First-principles data

combined attack of H₃PO₄(aq) and H₃O⁺(aq) that cleaves the Si–N bond in silicon nitride modeled as the cluster Si(NH₂)(OH)₂-N(SiH₃)₂, associative reaction path, 1 M etchant as a preformed complex, 3 added explicit waters by r²SCAN-D4/SMD//B3LYP-D4 (remark: this method missed its lab check) -> Gibbs free energy of the product complex relative to the separated reactants at 25 °C -33.4 kJ mol⁻¹
breaking of the Si-O bond in a cluster model of SiO₂, Si(OH)₃-OSi(OH)₃, on reaction with HF in the aqueous phase, explicit solvation by 6 further H2O, 1 mol dm⁻³ etchant, by an associative mechanism by ωB97M-V/SMD//B3LYP-D4 (remark: this method missed its lab check) -> Gibbs free energy of the product complex relative to the separated reactants at 25 °C -3.1 kJ mol⁻¹
the aqueous cleavage of the Si-N bond of Si(OPO(OH)2)(OH)2-NHSiH3 (a cluster model of nitride in phosphoric acid) by two HF, 3 further explicit waters, etchant at 1 mol/L, its parts already together, associative path by PBE0-D3(BJ)/SMD//B3LYP-D4 (remark: this method missed its lab check) -> Gibbs free energy of the product complex relative to the separated reactants at 25 °C -84.3 kJ mol⁻¹
cleavage of the Ge–Ge bond in Ge(GeH₃)(OH)₂-GeH₃ (Ge cluster model) by F⁻ in aqueous solution, explicit solvation by 2 further H2O, 1 mol dm⁻³ etchant, by an associative mechanism by r²SCAN-D4/SMD//B3LYP-D4 (remark: this method missed its lab check) -> Gibbs free energy of the product complex relative to the separated reactants at 25 °C 3.7 kJ mol⁻¹
wet-etch step in which HF and H₃O⁺ in water jointly break the Zr-O bond of the ZrO₂ cluster model Zr(OH)₂F-OZr(OH)₃, microsolvated by 3 additional H2O, c(preassociated etchant) = 1 mol/L, entering ligand first adds to the metal center by LC-ωPBE-D3(BJ)/SMD//B3LYP-D4 (remark: this method missed its lab check; includes the metal's uptake of water; the metal may hold too few waters; forms with a further bridge, which can be much lower, were left out) -> Gibbs free energy of the product complex relative to the separated reactants at 25 °C -159.3 kJ mol⁻¹
the aqueous cleavage of the Si-O bond of SiF3-OSi(OH)3 (a cluster model of SiO2) by F⁻, 1 further explicit water, etchant at 1 mol/L, associative path by LC-ωPBE-D3(BJ)/SMD//B3LYP-D4 (remark: this method missed its lab check; with so few waters the separated reactants lie too high, so the etchant seems too reactive) -> Gibbs free energy of the product complex relative to the separated reactants at 25 °C -61.8 kJ mol⁻¹
reaction in which H₂O₂ in water oxidizes the gallium–phosphorus bond of the GaP model cluster Ga(OH)₂(H₂O)-PH₂, 6 extra explicit H2O, [etchant] = 1 M, multistep oxidation pathway by PBE0-D3(BJ)/SMD//B3LYP-D4 (remark: this method missed its lab check; includes the metal's uptake of water; the metal may hold too few waters) -> Gibbs free energy of the product complex relative to the separated reactants at 25 °C -344.9 kJ mol⁻¹
the aqueous cleavage of the Sc-N bond of Sc(OH)2(H2O)-NHSc(OH)2(H2O) (a cluster model of ScN) by OH⁻, 3 further explicit waters, etchant at 1 mol/L, hydrolysis by r²SCAN-D4/SMD//B3LYP-D4 (remark: this method missed its lab check; includes the metal's uptake of water; the metal may hold too few waters; forms with a further bridge, which can be much lower, were left out) -> Gibbs free energy of the product complex relative to the separated reactants at 25 °C -146.6 kJ mol⁻¹
aqueous cleavage of the Ga-O bond of [Ga(OH)3-OSi(OH)3]⁻ (a cluster model of a silicate of Ga) by F⁻, plus 3 explicit H2O, etchant conc. 1 M, route beginning with attachment of the incoming group to the metal by r²SCAN-D4/SMD//B3LYP-D4 (remark: this method missed its lab check; continuum solvation is poor at so high a charge; includes the metal's uptake of water; the metal may hold too few waters; forms with a further bridge, which can be much lower, were left out) -> Gibbs free energy of the product complex relative to the separated reactants at 25 °C 25.0 kJ mol⁻¹
Zr-O bond breaking by HF₂⁻(aq) in ZrO₂ modeled as a Zr(OH)₃-OZr(OH)₃ cluster, plus 6 explicit H2O, etchant conc. 1 M, route beginning with attachment of the incoming group to the metal by ωB97M-V/SMD//B3LYP-D4 (remark: this method missed its lab check; includes the metal's uptake of water; the metal may hold too few waters; forms with a further bridge, which can be much lower, were left out) -> Gibbs free energy of the product complex relative to the separated reactants at 25 °C -134.5 kJ mol⁻¹
Zr–N bond breaking by HF₂⁻(aq) in the ZrF₃-NH₂ cluster model of an oxidized Zr nitride surface, plus 3 explicit H2O, etchant conc. 1 M, route beginning with attachment of the incoming group to the metal by ωB97M-V/SMD//B3LYP-D4 (remark: this method missed its lab check; includes the metal's uptake of water; the metal may hold too few waters) -> Gibbs free energy of the product complex relative to the separated reactants at 25 °C -212.8 kJ mol⁻¹
Sn(OH)₃–OIn(OH)₂(H₂O) cluster model of an oxide of In, Ga, Zn or Sn (cf. IGZO, ITO) with its Sn–O bond cleaved by OH⁻ in aqueous solution, extra explicit H2O: 3, etchant: 1 mol/L, reaction type: hydrolysis by ωB97M-V/SMD//B3LYP-D4 (remark: this method missed its lab check; includes the metal's uptake of water; the metal may hold too few waters; forms with a further bridge, which can be much lower, were left out) -> Gibbs free energy of the product complex relative to the separated reactants at 25 °C -101.1 kJ mol⁻¹
aqueous cleavage of the Si-O bond of Si(OH)3-OB(OH)3⁻ (a cluster model of borosilicate glass) by H3PO4 with H3O⁺, associative reaction path, 1 M etchant as a preformed complex, 3 added explicit waters by LC-ωPBE-D3(BJ)/SMD//B3LYP-D4 (remark: this method missed its lab check) -> Gibbs free energy of the product complex relative to the separated reactants at 25 °C -26.7 kJ mol⁻¹
aqueous cleavage of the Si-N bond of Si(OH)F₂-NHSiH₃ (a cluster model of silicon nitride) by the HO₂⁻ anion with its O-O bond intact, explicit solvation by 3 further H2O, 1 mol dm⁻³ etchant, by an associative mechanism by PBE0-D3(BJ)/SMD//B3LYP-D4 (remark: this method missed its lab check) -> Gibbs free energy of the product complex relative to the separated reactants at 25 °C -52.4 kJ mol⁻¹
cleavage of the Si-N bond in Si(NH₂)₃-NH₂ (a Si3N4 model cluster) by aqueous F⁻, explicit solvation by 2 further H2O, 1 mol dm⁻³ etchant, by an associative mechanism by ωB97M-V/SMD//B3LYP-D4 (remark: this method missed its lab check) -> Gibbs free energy of the product complex relative to the separated reactants at 25 °C -3.9 kJ mol⁻¹
Si–N bond cleavage by aqueous H₂PO₄⁻ in the silicon nitride cluster model Si(NH₂)(OH)₂-NH₂, explicit solvation by 3 further H2O, 1 mol dm⁻³ etchant, by an associative mechanism by LC-ωPBE-D3(BJ)/SMD//B3LYP-D4 (remark: this method missed its lab check) -> Gibbs free energy of the product complex relative to the separated reactants at 25 °C -75.7 kJ mol⁻¹